initially clean α-Al<sub>2</sub>O<sub>3</sub>(1-102) surface with 0.8 O atoms per nm² each replaced by 2 F, surface unit cell of 1.22 nm² by r²SCAN+rVV10 => valence band maximum of the slab's upper half relative to vacuum -7.09 eV, CBM of the slab's upper half vs. vacuum -2.08 eV